We ran GGA-PBEsol on the (001) surface of Pd3Ni [C2/c] (8.8 Å film) and found that its surface energy is 1.7 J m-2. When HfSnO4(010) [P2_1/m, monoclinic] (5.2 Å thick film) is calculated with GGA-PBEsol, the surface energy is 1.7 J m-2.